Computed values

DFT (r2SCAN) gives ScNbCu (P4/nmm) a quadrupole coupling size (Nb) of 48.5 MHz, a highest NQR line (Nb) of 8.08 MHz, a field gradient Vzz (Cu) of -0.57 ×10²¹ V/m², a field gradient's asymmetry (Cu) of 0.00, a quadrupole coupling size (Cu) of 3.04 MHz and a highest NQR line (Cu) of 1.52 MHz.

DFT (r2SCAN) predicts that Pd₂CuAl (#123) has a quadrupole coupling size (Cu) of 17.0 MHz, a highest NQR line (Cu) of 8.48 MHz, a field gradient Vzz (Al) of -0.30 ×10²¹ V/m², a field gradient's asymmetry (Al) of 0.00, a quadrupole coupling size (Al) of 1.07 MHz and a highest NQR line (Al) of 0.320 MHz.

DFT (r2SCAN) gives strontium tantalum oxynitride (#31) a quadrupole coupling size (N) of 1.48 MHz and a highest NQR line (N) of 1.25 MHz.

r2SCAN+rVV10 gives Sr₂OIF (#67) a quadrupole coupling size (O) of 1.01 MHz, a highest NQR line (O) of 0.281 MHz, a field gradient Vzz (I) of -4.86 ×10²¹ V/m², a field gradient's asymmetry (I) of 0.18, a quadrupole coupling size (I) of 80.8 MHz and a highest NQR line (I) of 24.1 MHz.

r2SCAN+rVV10 gives C15H6BrF4N (P-1) a quadrupole coupling size (Br) of 632 MHz and a highest NQR line (Br) of 317 MHz.

r2SCAN+U predicts that Rb₂KPuCl₆ (#14) has a quadrupole coupling size (K) of 0.638 MHz and a highest NQR line (K) of 0.348 MHz.

DFT (r2SCAN) predicts that LiBa₄CuO₄(CO₃)₂ (#121) has a quadrupole coupling size (Ba) of 21.0 MHz, a highest NQR line (Ba) of 10.6 MHz, a field gradient Vzz (Cu) of -8.81 ×10²¹ V/m², a field gradient's asymmetry (Cu) of 0.00, a quadrupole coupling size (Cu) of 46.9 MHz and a highest NQR line (Cu) of 23.4 MHz.

DFT (r2SCAN) predicts that TaNbFe (#107) has a quadrupole coupling size (Nb) of 6.13 MHz, a highest NQR line (Nb) of 1.02 MHz, a field gradient Vzz (Fe) of -3.49 ×10²¹ V/m² and a field gradient's asymmetry (Fe) of 0.00.

DFT (r2SCAN) predicts that RhSnRuO₆ (#102) has a quadrupole coupling size (Ru) of 183 MHz and a highest NQR line (Ru) of 54.7 MHz.

r2SCAN+rVV10 predicts that PdSBrCl (#2) has a quadrupole coupling size (Br) of 619 MHz, a highest NQR line (Br) of 310 MHz, a field gradient Vzz (Cl) of -11.4 ×10²¹ V/m², a field gradient's asymmetry (Cl) of 0.43, a quadrupole coupling size (Cl) of 22.6 MHz and a highest NQR line (Cl) of 11.6 MHz.

DFT (r2SCAN) gives BaMgMo2O8 (P-3m1) a quadrupole coupling size (Mg) of 2.21 MHz, a highest NQR line (Mg) of 0.662 MHz, a field gradient Vzz (Mo) of 6.27 ×10²¹ V/m², a field gradient's asymmetry (Mo) of 0.00, a quadrupole coupling size (Mo) of 3.33 MHz and a highest NQR line (Mo) of 1.00 MHz.

DFT (r2SCAN) predicts that LiGeBO₄ (#82) has a quadrupole coupling size (Ge) of 14.0 MHz, a highest NQR line (Ge) of 2.33 MHz, a field gradient Vzz (B) of -0.037 ×10²¹ V/m², a field gradient's asymmetry (B) of 0.00, a quadrupole coupling size (B) of 0.036 MHz and a highest NQR line (B) of 0.018 MHz.